Calculated properties

formula & symmetry & system & method & remark & result \\
\hline
RhCuAl2 & Fm-3m & - & optB88-vdW & - & N(E) within ~0.2 eV of E$_F$ 0.356 states/eV per atom; Fermi velocity averaged over the Fermi surface 8.502 10⁵ m/s \\
δ-TiH2 & Fm-3m & - & rev-vdW-DF2 & - & N(E) within ~0.2 eV of E$_F$ 0.584 states/eV per atom; Fermi velocity averaged over the Fermi surface 1.935 10⁵ m/s \\
WTiCSi & R3m & - & r2SCAN+rVV10 & - & N(E) within ~0.2 eV of E$_F$ 0.692 states/eV per atom; Fermi velocity averaged over the Fermi surface 3.887 10⁵ m/s \\
ordered PdSi$_{0.25}$Ge$_{0.75}$ & I4mm & uniaxial strain ε = -2.4% along [100] & DFT (r2SCAN) & - & N(E) within ~0.2 eV of E$_F$ 0.235 states/eV per atom; energy relative to the unstrained structure 5.896 meV atom⁻¹; applied uniaxial stress (σ > 0 for tension) -5.105 GPa \\
full-Heusler FeCo$_2$In & - & under 6 GPa & DFT (r2SCAN) & doubtful & N(E) within ~0.2 eV of E$_F$ 0.449 states/eV per atom; spin polarization near the Fermi level -25.75 % \\
Nb$_2$Se$_3$ & P2$_1$/m & uniaxial strain ε = +2.4% along [100] & GFN1-xTB (tight binding) & - & N(E) within ~0.2 eV of E$_F$ 0.948 states/eV per atom; energy relative to the unstrained structure 3.068 meV atom⁻¹; applied uniaxial stress (σ > 0 for tension) 2.075 GPa \\
Ge$_7$C & P3m1 & - & DFT (LDA) & - & N(E) within ~0.2 eV of E$_F$ 0.103 states/eV per atom \\
simple cubic antimony & - & - & DFT (LDA) & doubtful & N(E) within ~0.2 eV of E$_F$ 0.520 states/eV per atom \\
Sb$_2$AlP$_2$As & I$\bar{4}$m2 & - & DFT (PBEsol) & - & N(E) within ~0.2 eV of E$_F$ 0.252 states/eV per atom \\
Mn$_3$Ru$_3$Ge$_2$ & Amm2 & - & PW91 & - & N(E) within ~0.2 eV of E$_F$ 0.912 states/eV per atom; spin polarization near the Fermi level -12.86 %; largest on-site spin moment 2.566 μB \\
InScMn$_2$O$_6$ & P$\bar{3}$m1 & NSP calculation & DFT (LDA) & - & N(E) within ~0.2 eV of E$_F$ 0.660 states/eV per atom \\
MgCuBiBr & P4/mmm & - & rSCAN & - & N(E) within ~0.2 eV of E$_F$ 0.536 states/eV per atom; Fermi velocity averaged over the Fermi surface 4.966 10⁵ m/s \\
Pb$_2$TiTaO$_6$ & P4/mmm & under 12 GPa & DFT (PBE) & - & N(E) within ~0.2 eV of E$_F$ 0.262 states/eV per atom \\
rock-salt germanium carbide & - & biaxially strained by -3% in the (001) plane & GFN1-xTB (tight binding) & - & N(E) within ~0.2 eV of E$_F$ 0.455 states/eV per atom; Fermi velocity averaged over the Fermi surface 5.203 10⁵ m/s; energy relative to the unstrained structure 20.91 meV atom⁻¹; average of the two in-plane principal stresses (tension taken as positive) -11.44 GPa \\
ScNbB4 & Pmmm & - & optB88-vdW & - & N(E) within ~0.2 eV of E$_F$ 0.124 states/eV per atom \\
RuOCl$_2$ & - & freestanding sheet, biaxial in-plane strain ε = +2% & DFT (PBEsol) & - & N(E) within ~0.2 eV of E$_F$ 0.288 states/eV per atom \\